Calculations on a (110)-oriented surface of rubidium hexachlorostannate(IV) (Rb2SnCl6) [No. 225] (outermost layer 2 Cl, subsurface Rb2SnCl2, from the bulk band edges) with r2SCAN+rVV10 yield an ionization potential of 7.7 eV.